DFT results

According to r²SCAN+rVV10 on rev-vdW-DF2 geometries, an ordered monolayer of the carboxylic acid C11H5F17O2 (R-COOH → RCOO* + ½ H2, R = 1H,1H,2H,2H-perfluorodecyl) on bare NiAl(110) (2.89 molecules per nm², 1 per cell) (remark: this kind of calculation missed its lab check; such changes were mostly too negative) has a Φ_coated − Φ_uncoated of 0.03 eV. According to HSE06, interstitial O near the interface of amorphous Al2O3 on amorphous SiO2 (2.0 Å into the amorphous Al2O3 from interface 1, bonded to 3 Al at charge +2, bonded to 4 Al at charge -2) (remark: one site in one model; the defect moves or rebonds away from this site) has a total spin magnetic moment (q = +2) of 0.00 μ_B, a shortest interatomic distance from the O atom to a bonded neighbour, Al, charge state +2 of 1.770 angstrom and an IAO charge of the O atom, charge state +2 of -0.89 e. According to HSE06 on r²SCAN geometries, a Ga atom (bonded to 4 O; 3.91 Å from the defect) at interstitial H (charge -1; as a hydroxyl; nearest metals Ga at 2.4 Å, Ga at 2.4 Å, In at 3.0 Å, In at 3.0 Å and Zn at 3.3 Å) in amorphous In-Ga-Zn-O (In:Ga:Zn = 3:1:1) (remark: such values missed their lab check; a learned potential made the glass; metals trap two of the electrons, and in HSE06 such forms are almost never as stable as charge +1; includes a lasting rearrangement of the glass; the sign means little, as η is near 1) has a ⁷¹Ga C_Q of 12.8 MHz. At the HSE06 level, the complex formed by the H interstitial and a vanadium dopant on a Si site in 4H-carborundum (P63mc, No. 186) (4H polytype, charge -2, spin 1, on the quasi-cubic site of Si, about Cs symmetry, nucleus: Si with 4 C at 1.82 to 1.90 Å, 3.11 Å from the atom with the most spin, mean of 2 alike) (remark: the isotropic part lacks core polarization) shows an isotropic HFCC of ²⁹Si of -15.9 MHz and a b(²⁹Si) (A∥ = a + 2b) of -0.95 MHz.